Simulation summary

At the rev-vdW-DF2 level, Sr₄O₃ (space group R3̄m) shows a density of 4.49 g/cm³, an energy above competing phases of 91 meV/atom and a states at Fermi level of 0.36 per eV per atom. According to RPBE, the (001) face of MnAuHg (space group P4mm) has an adsorption energy of O by RPBE of 1.59 eV.